Computed values

Within transition-state theory on rev-vdW-DF2//r2SCAN+rVV10, the reaction [C4H9O3P]H* + Hf(MeCp)2Me(OMe) → [C4H9O3P]Hf(MeCp)2(OMe)* + CH4 (Hf(MeCp)2Me(OMe) = methoxo(methyl)bis(methylcyclopentadienyl)hafnium) at a full inhibitor layer of butylphosphonic acid (bound by BuPO3H2 + OH* → PC4H10O3* + H2O; 3.3 per nm²), less one molecule per cell, on amorphous HfO2 with 6.7 OH per nm² (1.19 nm² cell, gas at 10 Pa) (remark: not checked against measurements; an unconfirmed saddle; one patch of a glass that a learned potential made; with estimated vibrations) is found to have a Arrhenius activation energy of the reaction from the adsorbed state (250 °C) of 1.13 eV, a log10 of the rate constant of the reaction from the adsorbed state in s⁻¹ (250 °C) of 2.5, a log10 of the reverse rate constant in s⁻¹ (250 °C) of -4.8 and a log10 of the reaction probability per collision (250 °C) of -6.2.
Within transition-state theory on optB88-vdW//r2SCAN+rVV10, the reaction [C2H6N]* + HfI4 → I* + [C2H6N]HfI3 at a full inhibitor layer of bis(dimethylamino)dimethylsilane (bound by SiMe2(NMe2)2 → SiC4H12N* + C2H6N*; 1.3 per nm²) on bare W(110) surface (1.48 nm² cell, gas at 10 Pa) (remark: not checked against measurements; an unconfirmed saddle; with estimated vibrations) is found to have a Arrhenius activation energy of the reaction from the adsorbed state (250 °C) of 0.83 eV, a log10 of the rate constant of the reaction from the adsorbed state in s⁻¹ (250 °C) of 5.0, a log10 of the reverse rate constant in s⁻¹ (250 °C) of -2.4 and a log10 of the reaction probability per collision (250 °C) of -7.3.